Li2MnW2O8 in P-1, (101) surface by r2SCAN+U → surface energy γ 0.8 J m-2
(01-15)-oriented rhombohedral ZnInPSe surface in R3m by r2SCAN+rVV10 (remark: may be polar) → surface energy γ 0.9 J m-2
(110)-oriented monoclinic K3GaS3 surface in P21/c by r2SCAN meta-GGA → surface energy γ 0.3 J m-2
(331)-oriented cubic GdPt4In surface in F-43m by r2SCAN meta-GGA → surface energy γ 1.4 J m-2
(10-10)-oriented hexagonal AcN surface in P63mc by r2SCAN+rVV10 → surface energy γ 0.9 J m-2
(121)-oriented orthorhombic YPd2Cu2Ag surface in Imm2 by r2SCAN meta-GGA → surface energy γ 1.5 J m-2
(001)-oriented monoclinic LaNb3O9 surface in P21/m by r2SCAN meta-GGA → surface energy γ 0.7 J m-2
(100)-oriented monoclinic CsAu2Bi2 surface in P21/m by r2SCAN+rVV10 → surface energy γ 0.5 J m-2
(110)-oriented B2 YCu surface by r2SCAN meta-GGA → surface energy γ 1.2 J m-2
W2Mo3Si3 in Ibam, (100) surface by r2SCAN meta-GGA → surface energy γ 2.6 J m-2
LaY15Mo16O48 in Cm, (010) surface by r2SCAN+U (remark: may be polar) → surface energy γ 1.9 J m-2
(010)-oriented triclinic NaCa8SmTi10Si10O50 surface in P1 by r2SCAN meta-GGA (remark: may be polar) → surface energy γ 1.4 J m-2
(021)-oriented monoclinic ScIr32In15B32 surface in C2/m by r2SCAN meta-GGA → surface energy γ 1.7 J m-2
(11-22)-oriented hexagonal Hf3V2Ge3 surface in P63/mcm by r2SCAN meta-GGA → surface energy γ 2.0 J m-2
(102)-oriented tetragonal CuHg2InSe4 surface in I-42m by r2SCAN+rVV10 → surface energy γ 0.4 J m-2
(023)-oriented orthorhombic MnV2O5 surface in Cmcm by r2SCAN+U → surface energy γ 0.8 J m-2